Simulation summary

compound & space group & system & theory & remark & result \\
\hline
α-cristobalite SiO2(101) with 4.9 single silanols per nm² & - & etch step (*CH2)(*O)2SiF + HF(g) + H2O(g) → (*O)2SiF2 + *CH3 + H2O(g) (HF breaking the Si-C back bond, with H2O as the proton's relay; CH2 in place of one of the site's O neighbours), 1.63 nm² cell & transition-state theory on rev-vdW-DF2//r²SCAN+rVV10 & r2SCAN+rVV10 missed its lab check on barriers & log10 of the unimolecular rate constant in s⁻¹ at 25 °C, adsorbed state to transition state -24.7; log10 of the unimolecular rate constant in s⁻¹ at 250 °C, adsorbed state to transition state -9.2; log10 of the unimolecular rate constant in s⁻¹ at 600 °C, adsorbed state to transition state -0.9 \\
monoclinic ZrO2 & P21/c & N on O's site, charge +2, spin 1/2, on the O site with 3 Zr at a mean 2.09 Å, about C1 symmetry & HSE06 & - & spin population summed over all N atoms 0.78 electrons; spin population summed over all O atoms 0.22 electrons; spin population summed over all Zr atoms 0.01 electrons \\
a free-standing (101) film of 5 cation layers cut from tetragonal (P42/nmc) HfO2 & - & indexed on a 3.6 × 3.6 × 5.2 Å cell, with 2 × (O replaced by NH) on each face per 45 Å² cell & PBEsol on r²SCAN+rVV10 geometries & not checked against measurements; it may have no barrier to the lower form; sensitive to the arrangement of H; only metastable & absolute value of the vacuum-level discontinuity across the film 0.00 eV \\
Ir & Fm$\bar{3}$m & substitutional Fe (Ir site) at the 1/2⟨110⟩ dislocation of 60° character, b = 1/2⟨110⟩, line direction ⟨110⟩, slip plane (111), defect spacing of 8.1 Å along the line & PBEsol & - & Fe nearest-neighbour distance in bulk 2.68 Å; Löwdin partial charge of Fe in bulk material 0.45 e; m$_{Hirshfeld}$(Fe) in the bulk 2.30 Bohr magnetons \\
ZrF$_4$($\bar{1}$11) in the β phase & - & reaction Zr(HCOO)* + F* + HCOOH(g) → Zr(HCOO)2* + HF(g) at a top Zr atom (originally bonded to 6 F), simulation cell with a 1.80 nm² cross-section parallel to the surface & ωB97M-V//r²SCAN+rVV10 & not checked against measurements & ligand uptake energy (negative = exothermic) 0.00 eV \\
gas-phase dissociative ionization e⁻ + ZnCl(iPr-amd) → ZnCl⁺ + iPr-amd + 2 e⁻ & - & iPr-amd: N,N'-diisopropylacetamidinato & ωB97M-V//ωB97X-D3(BJ) & not checked against measurements & thermochemical reaction threshold ΔE(0 K) 12.68 eV \\
monoclinic (P21/c) Hf0.5Zr0.5O2 with Ca on 3.12% of the cation sites and compensating vacancies on 1.56% of the O sites & - & stress-free, one quasi-random Zr16Hf15CaO63 cell & LDA & not checked against measurements & min(a$_{pc}$, b$_{pc}$, c$_{pc}$) 5.080 Å; intermediate pseudocubic lattice constant 5.163 Å; longest pseudocubic axis 5.242 Å \\
Al$_3$Ni & Pnma & substitutional chlorine impurity at the aluminum site, 4c sublattice of Al & PBEsol + defect scattering theory & not checked against measurements & direction-averaged residual resistivity per atomic percent in the dilute limit 35.6 μΩ cm per at.% \\
bare (110) face of RuAl & - & C atom (in C8H12Pt; bonded to H and 2 C, and to Ru of the surface; C-C 1.46 to 1.47 Å, C-surface Ru 2.33 Å) of reacted Pt(MeCp)Me3 (split into C8H12Pt (on Al and Ru), CH3 (on Al and Ru) and H (on Ru)), adsorption density 1.00 nm⁻² & r²SCAN on r²SCAN+rVV10 geometries & other products may be lower & Bader effective charge of carbon in the ground state -0.12 e; final-state Bader charge of C, including the core-hole charge -1.17 e; increase in the adsorbate's Bader electron population with the core hole (an overestimate of the charge transfer) 0.86 \\
amorphous oxide with a metal composition of In:Ga:Zn = 5:1:3 & - & O atom (bonded to 3 In and 1 Zn at 1.94 to 2.31 Å), no defects, quench #4 & r²SCAN with semicore states & such values missed their lab check; a learned potential made the glass & ¹⁷O NMR quadrupolar coupling parameter C_Q 2.70 MHz \\
O in place of one Al atom in the top plane of the Al(111) surface & - & O relaxes off the site & rev-vdW-DF2 & this method missed its lab check on pure metals; metastable, as the impurity lies lower away from the site & substitution energy ΔE$_{sub}$ (O reservoir: H$_2$O gas minus H$_2$, Al reservoir: solid Al) -1.11 eV; energy change on moving the impurity to this site from an equivalent site 4.7 Å below the surface -0.34 eV \\
Gd-doped polar orthorhombic Hf$_{0.5}$Zr$_{0.5}$O$_2$ (Pca2₁) with Gd on 18.8% of cation sites and charge-compensating vacancies on 4.69% of O sites & - & cell and ions relaxed to zero stress, single Hf$_{13}$Zr$_{13}$Gd$_6$O$_{61}$ SQS cell, single-domain state, 1 along the long axis, 3 along P measured from the fluorite phase & PBEsol & not checked against measurements; the polar phase is strongly distorted; a more distorted form of the stress-free polar phase is lower & 33 component of the piezoelectric strain tensor d -1.3 pm/V; 31 component of the piezoelectric strain tensor d 3.6 pm/V; 32 component of the piezoelectric strain tensor d -1.8 pm/V; 15 component of the piezoelectric strain tensor d 1.7 pm/V; 24 component of the piezoelectric strain tensor d 11.6 pm/V; effective d33,f of a film clamped by its substrate, along c -0.91 pm/V \\
cubic BN & - & interstitial fluorine, net charge +1 e & r²SCAN & - & minimum fluorine–nitrogen separation r$_{min}$ 1.37 Å; bond-stretching force constant k between F and its nearest N neighbor 25.7 eV/Å²; minimum fluorine–boron separation r$_{min}$ 1.38 Å; bond-stretching force constant k between F and its nearest B neighbor 21.0 eV/Å²; 2nd shortest F-N interatomic distance around F 1.91 Å; F–N stretching force constant for the 2nd nearest N atom 17.1 eV/Å² \\
polar orthorhombic HfO$_2$ whose cation sites are 6.25% La and 6.25% Al, with 3.12% of the O sites vacant to compensate & - & stress-free boundary conditions, one quasirandom Hf$_{28}$La$_2$Al$_2$O$_{62}$ simulation cell, whole-cell polarization switching that swaps polar and spacer layers & HSE06 on r²SCAN+rVV10 geometries & the polar phase is strongly distorted; includes an atom's hop to another site & theoretical VBM–CBM gap (at the transition state) 5.78 eV \\
single gas-phase pair of neutral Zn and Br atoms & - & energies in the center-of-mass system, classical scattering by the repulsive branch of the lowest state identified & scalar-relativistic Hartree-Fock & not checked against measurements & transport cross section at 100 eV 3.83 Å²; transport cross section at 300 eV 2.39 Å²; transport cross section at 1000 eV 1.35 Å²; transport cross section at 3000 eV 0.694 Å² \\
amorphous oxide with a metal composition of In:Ga:Zn = 4:2:3 & - & O atom (of a hydroxyl; neighbours Ga at 1.90 Å (which has 5 O), Zn at 1.96 Å (4 O); H at 0.981 Å; 0.98 Å from the defect) at interstitial H (charge -1; as a hydroxyl; nearest metals Zn at 2.4 Å, Ga at 2.5 Å, Zn at 3.0 Å, In at 3.2 Å and Ga at 3.3 Å) & LAK on r²SCAN geometries & such values missed their lab check; a learned potential made the glass; it may ionize in a larger cell; metals trap two of the electrons, and in HSE06 such forms are almost never as stable as charge +1; includes a lasting rearrangement of the glass & ¹⁷O NMR quadrupolar coupling parameter C_Q 6.82 MHz; EFG asymmetry parameter η 0.83 \\